r²SCAN+rVV10//rev-vdW-DF2 gives cyclo[CH(SiH)CHCHCHCH] on Ru/Si-terminated CsCl-type RuSi(110) (remark: the same calculation in rev-vdW-DF2 missed its lab check) a formation energy relative to SiH₄(g), CH₄(g) and H₂(g) of 4.79 eV.
ωB97M-V//r²SCAN+rVV10 predicts that Sn(NMe2)4 adsorbed on β-Si3N4(0001) with 6.0 OH and 6.0 NH per nm² (coverage 0.67 per nm², intact) (remark: not checked against measurements; the surface is metastable, as it has a lower form) has a ΔE_ads (negative means binding) of -1.24 eV.
ωB97X-D3(BJ) gives gaseous SnMe3(Me-amd)⁻ (doublet, rearranged, anion of: (N,N'-dimethylacetamidinato)trimethyltin) (remark: the ion is at best metastable) a shortest Sn–C distance of 2.182 Å and a shortest Sn–N distance of 2.349 Å.
r²SCAN gives hcp Ru (112̄1)[11̄00] symmetric tilt grain boundary containing Co (substituting on the most compressed Ru site, one solute atom per 0.84 nm²) (remark: this method missed its lab check) an energy of the segregated solute minus that of the solute on a substitutional site in bulk Ru of -0.13 eV.